titanium (Ti) in P6<sub>3</sub>/mmc, C at a vacancy trap site, C coordinated by 6 Ti by r2SCAN meta-GGA → lowest of the three local vibrational mode energies of C (host atoms fixed) 69 meV, C vibrational energy ħω (middle of three modes, frozen host lattice) 74 meV, highest vibrational mode energy ħω of C (host atoms fixed) 75 meV
Ti(NH)I4(a) → TiI4(a) + NH(a), TiN(100), N/Ti termination by optB88-vdW//rev-vdW-DF2 (remark: the same calculation in rev-vdW-DF2 missed its lab check; the saddle has no imaginary mode on a rigid slab; the top lies below the separated reactants or products) → activation energy (E<sub>a</sub>) relative to the adsorbed reactant state 2.09 eV
m-hafnium oxide, silver incorporated on the hafnium sublattice (Ag<sub>Hf</sub>), total magnetic moment 0 μB for q = -1 and 1 μB for q = -2 by HSE06 + one-dimensional multiphonon theory (remark: the host also self-traps holes; other routes probably dominate; such values missed their lab check badly, and real capture can be far faster) → direct MPE hole capture cross section at room temperature (initial charge -2) 2.2e-16 cm², direct MPE hole capture cross section at 150 K (initial charge -2) 1.2e-16 cm², direct MPE hole capture cross section at 450 K (initial charge -2) 4.6e-16 cm², hole capture coefficient C<sub>p</sub> at room temperature by direct multiphonon capture, initial charge state -2 1.4e-09 cm³/s, activation energy of the hole capture cross section near 300 K for charge state -2 0.04 eV
reaction 2 Al(CH3)3(g) + MoO2I2(g) → Mo(s) + 2 AlI(g) + 2 CO(g) + H2(g) + 4 CH4(g) by rev-vdW-DF2 (remark: this method missed its lab check, putting depositions too far uphill) → electronic reaction energy ΔE<sub>r</sub> 3.05 eV, reaction Gibbs energy at 200 °C with all gaseous species at partial pressures of 1 bar -0.56 eV, reaction Gibbs energy at 300 °C with all gaseous species at partial pressures of 1 bar -1.25 eV, reaction Gibbs energy at 400 °C with all gaseous species at partial pressures of 1 bar -1.92 eV
alpha-quartz silica, zirconium incorporated on the silicon sublattice paired with an oxygen vacancy (Zr<sub>Si</sub>–V<sub>O</sub>), charge -1, spin 1/2, about C1 symmetry, nucleus: O with 1 Si at 1.58 Å and 1 Zr at 2.01 Å, 2.01 Å from the atom with the most spin by HSE06 hybrid DFT → isotropic hyperfine interaction with the oxygen-17 nucleus -3.23 MHz, electron–nuclear dipolar coupling constant T for ¹⁷O (A∥ = A<sub>iso</sub> + 2T) -4.65 MHz, C<sub>Q</sub>(¹⁷O) -2.45 MHz, EFG asymmetry parameter η 0.20, net spin within the atom's Voronoi cell 0.049 electrons, atomic p spin population ρ<sub>p</sub> (PAW sphere) 0.011 electrons
gas-phase reaction Si(CH3)3(OH) → Si(CH2)(CH3)2 + H2O by CCSD(T)//PBE0-D3(BJ) (remark: the same calculation in ωB97M-V missed its lab check on main-group barriers; the saddle lies below the separated products) → Eyring activation enthalpy at 298 K (single step) 305.2 kJ mol⁻¹
amorphous In-Ga-Zn oxide (In:Ga:Zn = 2:1:2), O atom (neighbours Ga at 1.86 Å (which has 4 O), Zn at 1.88 Å (4 O), In at 2.10 Å (5 O)), defect-free, quenched sample 2, 1 eV broadening, energy scale calibrated to ZnO's measured peak by LAK with a full core hole on r2SCAN geometries (remark: not checked against measurements; a learned potential made the glass) → O K-edge XANES peak height (absolute cross section, peak 1 of 3) 1.11 Mb, O K-edge XANES peak height (absolute cross section, 2nd of 3 peaks) 1.11 Mb, O K-edge XAS peak height (absolute cross section, 3rd of 3 peaks) 0.54 Mb
trigonal Te in P3121, interstitial H by DD-RSH-CAM (remark: an unsure finite-size correction; spin-orbit coupling matters here, and is left out; a charge may not be stable; this method missed its lab check) → (+/-) CTL above the VBM 0.42 eV, (+/-) CTL below the CBM 0.02 eV